DFT results

crystal & space group & case & theory & result \\
\hline
C1 Hf2 N1 & Pmmn, No. 59 & - & HISS & density of states within about 0.2 eV of the Fermi energy 0.141 states/eV per atom \\
WRu3 & Cmmm & on the lattice of WMo3 & r2SCAN & density of states within about 0.2 eV of the Fermi energy 1.803 states/eV per atom; average Fermi velocity 2.731 10⁵ m/s; ħω_p (directional average) 5.848 eV; product of resistivity and electron mean free path, averaged over directions 5.779 10⁻¹⁶ Ω m² \\
Au1 In1 Ni1 & Imma, No. 74 & +2% uniaxial strain along [010] & WC & density of states within about 0.2 eV of the Fermi energy 0.443 states/eV per atom \\
Ba1 La2 Mg3 & P4/mmm, No. 123 & -1.5% uniaxial strain along [110] & r2SCAN+D3(BJ)-ATM+SOC & density of states within about 0.2 eV of the Fermi energy 0.890 states/eV per atom; strain-induced change in total energy 0.959 meV per atom; stress along the uniaxial loading direction (positive for tension) -0.662 GPa \\
Cd1 Cu4 Sc1 & F$\bar{4}$3m, No. 216 & -2.4% biaxial strain in the (110) plane & PBEsol & density of states within about 0.2 eV of the Fermi energy 0.511 states/eV per atom; strain-induced change in total energy 12.86 meV per atom; mean in-plane stress σ$_{∥}$ (positive = tensile) -6.309 GPa \\
β-tungsten diphosphide & - & +2% biaxial strain in the (001) plane & WC & density of states within about 0.2 eV of the Fermi energy 0.206 states/eV per atom \\
Ge1 Si4 Sn3 & P2, No. 3 & +2.4% uniaxial strain along [001] & PBEsol & density of states within about 0.2 eV of the Fermi energy 0.046 states/eV per atom; strain-induced change in total energy 3.420 meV per atom; stress along the uniaxial loading direction (positive for tension) 1.843 GPa \\
TiRuAl & P-62m & - & PBEsol & density of states within about 0.2 eV of the Fermi energy 0.910 states/eV per atom; arithmetic mean of the Voigt and Reuss shear moduli 41.02 GPa; Young's modulus (Voigt–Reuss–Hill average) 114.2 GPa; elastic modulus C$_{11}$ 248.8 GPa; elastic modulus C$_{12}$ 186.9 GPa; elastic modulus C$_{13}$ 121.3 GPa \\
Cu1 Sb1 Sn1 & Pmn2$_{1}$, No. 31 & - & HSE12s & density of states within about 0.2 eV of the Fermi energy 0.356 states/eV per atom \\
rock-salt germanium carbide & - & - & PBEsol & density of states within about 0.2 eV of the Fermi energy 0.423 states/eV per atom; average Fermi velocity 6.991 10⁵ m/s; relative energy vs. the R3m polymorph 786.9 meV per atom \\
HfTiIn & P4/nmm & - & r2SCAN+SOC & density of states within about 0.2 eV of the Fermi energy 0.887 states/eV per atom \\
Ni1 Ta3 & P4/mmm, No. 123 & - & LDA & density of states within about 0.2 eV of the Fermi energy 0.992 states/eV per atom; average Fermi velocity 3.803 10⁵ m/s \\
TiNbMg & Imm2 & - & r2SCAN & density of states within about 0.2 eV of the Fermi energy 0.612 states/eV per atom; average Fermi velocity 3.750 10⁵ m/s; ħω_p (directional average) 3.780 eV; product of resistivity and electron mean free path, averaged over directions 14.71 10⁻¹⁶ Ω m² \\
Ir5 Ni1 & P4/mmm, No. 123 & +1% biaxial strain in the (110) plane & PBEsol & density of states within about 0.2 eV of the Fermi energy 1.093 states/eV per atom; strain-induced change in total energy 4.858 meV per atom; mean in-plane stress σ$_{∥}$ (positive = tensile) 5.708 GPa \\
AlB2 & P6/mmm & +2.4% uniaxial strain along [11-20], other dimensions held & SG4 & density of states within about 0.2 eV of the Fermi energy 0.124 states/eV per atom; strain-induced change in total energy 8.453 meV per atom; stress along the uniaxial loading direction (positive for tension) 12.97 GPa \\
Ti1 Zn2 Zr1 & P4mm, No. 99 & - & WC & density of states within about 0.2 eV of the Fermi energy 0.822 states/eV per atom; average Fermi velocity 2.883 10⁵ m/s \\
Al4 Pt2 Ru1 & R$\bar{3}$m, No. 166 & +1% uniaxial strain along [0001] & PBEsol & density of states within about 0.2 eV of the Fermi energy 0.262 states/eV per atom; strain-induced change in total energy 1.069 meV per atom; stress along the uniaxial loading direction (positive for tension) 2.274 GPa \\
Pb2ZnSnTe4 & R-3m & on the lattice of Pb2CdSnTe4 & OFR2 & density of states within about 0.2 eV of the Fermi energy 0.034 states/eV per atom \\
Nb3 Ta4 W1 & P4/mmm, No. 123 & - & LDA & density of states within about 0.2 eV of the Fermi energy 1.292 states/eV per atom \\
Au3 Pt1 Sr2 & R$\bar{3}$m, No. 166 & - & PBEsol & density of states within about 0.2 eV of the Fermi energy 0.514 states/eV per atom; arithmetic mean of the Voigt and Reuss shear moduli 27.74 GPa; Young's modulus (Voigt–Reuss–Hill average) 75.92 GPa; elastic modulus C$_{11}$ 122.8 GPa; elastic modulus C$_{12}$ 83.68 GPa; elastic modulus C$_{13}$ 73.54 GPa \\
Ta5Al & Cmmm & - & vdW-DF-cx & density of states within about 0.2 eV of the Fermi energy 0.955 states/eV per atom \\
Co1 Ge1 Ni1 Zn1 & I$\bar{4}$m2, No. 119 & - & r2SCAN & density of states within about 0.2 eV of the Fermi energy 0.530 states/eV per atom; average Fermi velocity 4.389 10⁵ m/s \\
Sn9C & R3m & - & r2SCAN & density of states within about 0.2 eV of the Fermi energy 0.196 states/eV per atom \\
Hf1 Nb1 O6 W1 & P1, No. 1 & - & PBEsol & density of states within about 0.2 eV of the Fermi energy 0.447 states/eV per atom \\